Computed values

BaPb₂PdO₄ in #139 | r²SCAN | formation energy: -1.30 eV/atom
VPt₃Se₆Te₂ in #164, bismuth replacing platinum (next to 6 Te), site fraction 1/9 | r2SCAN+rVV10 | electronic density of states near the Fermi level (within about 0.4 eV): 0.364 states/eV per atom | spin polarization near the Fermi level: 52.81 % | net spin magnetisation per cell: 3.917 μB | maximum local spin moment: 1.698 μB